Calculated properties

[LDA] rhombohedral CdF₆Sn (R3̄), (0001) in-plane biaxial strain of +3% (remark: doubtful: it relaxed to a cell whose proportions differ from the given one's by over 8%): E_strain = 2.643 meV atom⁻¹, mean biaxial stress (tension positive) = 0.992 GPa
[LDA] monoclinic Cl₈ScTa (P2), [010]–[100] shear strain: +2.25%: E_strain = 0.484 meV atom⁻¹, tangential stress = 0.296 GPa